First-principles data

[PBE0-D3(BJ)] the gas-phase reaction Se(NiPr2)2 → Se(NiPr2) + NiPr2 (remark: not checked against measurements): bond strength as the dissociation enthalpy at T = 298 K = 146.5 kJ/mol, molar reaction entropy Δ_rS_m at 298 K and 1 bar = 210 J/(mol K)